1. PbCuO2 in Imma: DFT (r2SCAN) net moment 0.00 μB/atom
2. Mn(OH)Cl in Pmn21: r2SCAN+U+rVV10 net moment 0.00 μB/atom